Simulation summary

We ran MS-PBEl on S substituting for Te (site 1 of 3) in Pt2Te3 (space group R-3m) (4.17% S) and found that its near-Fermi-level density of states (DOS, window half-width ≈ 0.4 eV) is 0.326 states/eV per atom.
We ran HISS on the (101) surface of NbIr (space group P4/mmm) (11.4 Å film) (remark: doubtful: the cells may differ in a second way, such as a distortion that only some of them made, so their differences needn't come from the stated change) and found that its near-Fermi-level density of states (DOS, window half-width ≈ 0.2 eV) is 0.440 states/eV per atom.
We ran r²SCAN+D4 on a (112̄0)-oriented surface of AgTlO₂ (space group #166) (d_slab = 6.9 Å) and found that its surface energy σ is 0.7 J m-2.
When a neutral Fe-on-Co antisite defect in BaFeCoP₂ (space group #119) (25 atoms/cell) is calculated with vdW-DF-cx, the near-Fermi-level density of states (DOS, window half-width ≈ 0.4 eV) is 0.520 states/eV per atom.
When Li₂RaGeTeSe₃ (space group #8) is calculated with DFT (r2SCAN), the harmonic mean of the directional hole effective masses is 0.791 m_e and the Li₂RaGeSe₄–Li₂RaGeTe₄ mixing energy (I4̄2m endmembers as reference) is 10.54 meV per atom.
When RuPb₂ (space group #136) is calculated with PET-MAD-S 1.6 (machine-learned potential), the Hill shear modulus is 34.29 GPa, the E_Hill is 89.37 GPa and the Poisson's ratio (Voigt–Reuss–Hill average) is 0.303.
When a Mg substitutional on Hf in HfNi₂Si₂ (space group #139) (1 out of 5) is calculated with DFT-PBEsol, the substitutional energy is 2.2 eV.
We ran hybrid DFT (HSE06) on the (10-10) surface of MgLaCu (space group P-62m) (6.6 Å film) and found that its work function is 2.8 eV.
When a (100)-oriented surface of CaPdBi (space group #62) (d_slab = 7.4 Å) is calculated with r²SCAN+SOC, the calculated E_gap is 0.0 eV.
We ran MACE-MPA-0 (machine-learned potential) on the (10-10) surface of Y3Ag3Si2Ge (space group P-62m) (6.0 Å film) and found that its surface energy σ is 1.4 J m-2.
We ran rev-vdW-DF2 on a neutral Pt-on-Se antisite defect (site 2 of 2) in Pt₃TeSSe₄ (space group #143) (pure-element reservoirs, 27-atom supercell) and found that its E_form is 0.7 eV.
When YSc4 (space group C2/m) is calculated with DFT (LDA), the near-Fermi-level density of states (DOS, window half-width ≈ 0.4 eV) is 1.856 states/eV per atom.
When a (0001)-oriented surface of TiGe₂ (space group #180) (d_slab = 11.3 Å) is calculated with rVV10, the near-Fermi-level density of states (DOS, window half-width ≈ 0.2 eV) is 0.626 states/eV per atom.
We ran hybrid DFT (HSE06) on a Ru substitutional on Li in antifluorite Li₂O (1 out of 32) (remark: doubtful: two programs disagree under PBEsol) and found that its largest on-site spin moment is 2.235 Bohr magnetons.
We ran r²SCAN+SOC on a neutral Ti vacancy defect in TiMo₇ (space group #166) (Ti-rich limit, 32-atom supercell) (remark: doubtful: it includes the strain energy of another functional's geometry) and found that its E_form is 4.1 eV.
When SrNiRuGe₂ (space group #22) is calculated with HSEsol, the mean atomic volume is 18 Å³/atom.
When the (110) surface of TiTaMoIr (space group F-43m) (8.9 Å film) is calculated with PET-MAD-S 1.6 (machine-learned potential), the surface energy σ is 2.8 J m-2.
We ran MS1 on a Mn substitutional on Sb in famatinite Cu₃SbS₄ (1 out of 4) and found that its near-Fermi-level density of states (DOS, window half-width ≈ 0.4 eV) is 0.388 states/eV per atom, its spin polarization around the Fermi energy is 16.05 %, its net spin magnetization integrated over the cell is 2.617 Bohr magnetons and its largest on-site spin moment is 3.738 Bohr magnetons.
When ordered SrZn₂In₀.₅Al₁.₅ (space group #115) is calculated with DFT-PBEsol, the near-Fermi-level density of states (DOS, window half-width ≈ 0.4 eV) is 0.378 states/eV per atom.
We ran BEEF-vdW on a Ge substitutional on Al in MoCuAl₄ (space group #139) (1 out of 16) and found that its near-Fermi-level density of states (DOS, window half-width ≈ 0.4 eV) is 0.217 states/eV per atom.
We ran optB88-vdW on PtTeSeS₃ (space group #2) (remark: doubtful: it includes the strain energy of another functional's geometry) and found that its ΔE_f is -0.2 eV atom⁻¹.
We ran rVV10 on Hf₄NbN₄ (space group #87) and found that its near-Fermi-level density of states (DOS, window half-width ≈ 0.4 eV) is 0.336 states/eV per atom.
We ran SOGGA on a S substitutional on C in Ta₄NbC₄ (space group #87) (1 out of 16) and found that its near-Fermi-level density of states (DOS, window half-width ≈ 0.4 eV) is 0.362 states/eV per atom.
When a (101̄1)-oriented surface of MgNi₂In₄ (space group #166) (d_slab = 7.4 Å) is calculated with DFT-PBEsol (remark: doubtful), the near-Fermi-level density of states (DOS, window half-width ≈ 0.2 eV) is 0.576 states/eV per atom.